When the band of the twist of CH2 bonded to C and N (mixed with the twist of CH2 bonded to two C; the lower in wavenumber of 2 such; one mode per cell) at the reacting site after the step O-H* + SiMe3(NC4H8) → O-SiMe2(NC4H8)* + CH4 on α-cristobalite SiO2(101) with 4.9 single silanols per nm² (1.6 nm² cell) is calculated with GGA-PBEsol (remark: such values missed their lab check in r2SCAN+rVV10; the product may have lower forms), the harmonic normal-mode frequency is 1179 cm⁻¹.